Simulation summary

## Ta2Nb5W5 [C2/m]
r2SCAN results
density: 14.20 g/cm³
energy above competing phases: 33 meV/atom
cohesive energy: 7.36 eV/atom
states at Fermi level: 0.81 per eV per atom

## HfNiGa [P-62m]
r2SCAN results
density: 11.20 g/cm³
energy above competing phases: -64 meV/atom
cohesive energy: 5.29 eV/atom
states at Fermi level: 0.25 per eV per atom